Simulation summary

Task: estimate the TASK result for an O vacancy plus added NH near the interface between amorphous HfO2 and the amorphous In2O3 beneath it (in the amorphous HfO2, 5.4 Å away from interface 1) (remark: one site in one model; a metastable level in HSE06; the passivant doesn't stay bonded at the defect; the defect moves or rebonds away from this site; a nearby site is lower; a lower state of another sort isn't counted; includes a wider rearrangement of the stack; its depth differs with its charge; the same calculation in HSE06 missed its lab check).
Answer: +3/+2 trap level above the valence band edge of amorphous In2O3 0.83 eV